Calculated properties

crystal & space group & case & functional & calculated electronic band gap [eV] \\
\hline
Hf-Mn-Pt-Rh compound HfMnPtRh & No. 216 & - & HSE06 hybrid DFT & 0.00 \\
Ca2BiBr & R-3m & - & MN15 & 1.79 \\
zinc lead fluoride ZnPbF$_6$ & No. 148 & +2% uniaxial deformation along [1-100] & GW (G0W0@r2SCAN) & 5.10 \\
ZrTeS$_4$ & No. 10 & +5.4% [100]/[010] shear strain & SOGGA11-X & 3.00 \\